First-principles data

We ran PBEsol ΔSCF on r2SCAN geometries on an added Si atom (bonded to 1 O at 1.76 Å, 2 Ti at 2.57 to 2.59 Å and 1 Zr at 2.81 Å; 2.1 Å into the orthorhombic Hf0.5Zr0.5O2 from the electrode's outer plane that the polarization points towards) at Si on Zr's site (2.1 Å into the orthorhombic Hf0.5Zr0.5O2 from the electrode's outer plane that the polarization points towards) in a stack of Hf0.5Zr0.5O2 (orthorhombic) between TiN(111) contacts (remark: atoms' shifts narrowly missed their lab check; one small model of the interface; includes a wider rearrangement of the stack; atoms move off their sites; the stack's own moments are left out; the oxide's binding energies are probably too high) and found that its Si 2p CEBE (zero at E_F, scale calibrated to one measured line) is 99.83 eV.